Simulation summary

magnesium ferrite (MgFe₂O₄) [Fd3̄m, cubic] by r2SCAN+U -> mass per unit volume 4.38 g/cm3 [lab value: density 4.52 g/cm³ (spinel, given as specific gravity)]
Ag₃NiNbO₅ [P2₁, monoclinic] by r2SCAN+U (remark: the magnetic order is undecided) -> net magnetic moment μ 0.1 μ_B/atom
CaScCF [I4₁/a, tetragonal] by r2SCAN -> mass per unit volume 3.21 g/cm3, energy relative to competing phases 124 meV atom⁻¹, cohesion energy 5.43 eV atom⁻¹
Mg₂MoO₅ [C2/m, monoclinic] by r2SCAN -> mass per unit volume 3.33 g/cm3, energy relative to competing phases 61 meV atom⁻¹, cohesion energy 5.46 eV atom⁻¹
Ni₄Co₃V₉B₁₈N₁₈Cl₃₂ [P3m1, trigonal] by r2SCAN+rVV10 (remark: the magnetic order is undecided) -> net magnetic moment μ 0.1 μ_B/atom
La₂SiN₂S₂ [C2/c, monoclinic] by r2SCAN+rVV10 -> formation enthalpy -1.9 eV atom⁻¹
BiGeRuO₇ [P1̄, triclinic] by r2SCAN+rVV10 (remark: the magnetic order is undecided) -> net magnetic moment μ 0.1 μ_B/atom
FeGeTe₃ [Pca2₁, orthorhombic] by r2SCAN+rVV10 -> formation enthalpy 0.0 eV atom⁻¹
Mg₃V₄(PO₄)₆ [P1̄, triclinic] by r2SCAN+DMFT at 600 K, paramagnetic -> largest unscreened (instantaneous) local moment along one axis within DMFT 2.14 μ_B, maximum persistent local moment μ_loc (one Cartesian component, paramagnetic DMFT) 2.00 μ_B, paramagnetic bandgap Eg calculated with DMFT 1.9 eV
RuV2O6 [P-1] by r2SCAN+U -> mass per unit volume 5.48 g/cm3, energy relative to competing phases 6 meV atom⁻¹, total DOS at the Fermi energy 0.16 per eV per atom
Ni₃PdSb₃ [Pmn2₁, orthorhombic] by r2SCAN+rVV10 -> mass per unit volume 9.12 g/cm3, energy relative to competing phases 20 meV atom⁻¹, cohesion energy 4.21 eV atom⁻¹, total DOS at the Fermi energy 0.48 per eV per atom
KCuS [P6₃/mmc, hexagonal] by AMSET (on r2SCAN's bands) -> electron mobility (μe) of the cell's absorber 147.1 cm²/Vs, hole mobility in the cell 29.3 cm²/Vs
TaFe₂ [P6₃/mmc, hexagonal], double counting: fixed, bands: pbesol, kelvin: 600 by PBEsol+DMFT at 600 K with a fixed double counting -> magnetic-ion contribution to the states at the poorer edge of the DMFT gap (0 if there is no gap or a wide band sets it) 0.00 %
Y3ThH6 [R-3m] by r2SCANh -> mass per unit volume 5.95 g/cm3, energy relative to competing phases 31 meV atom⁻¹
TaSi [Cmcm, orthorhombic] by r2SCAN -> mass per unit volume 11.48 g/cm3, energy relative to competing phases 139 meV atom⁻¹, cohesion energy 6.75 eV atom⁻¹, total DOS at the Fermi energy 0.47 per eV per atom
In2GeTe [I-42d] by r2SCAN+rVV10 -> calculated band gap Eg 0.2 eV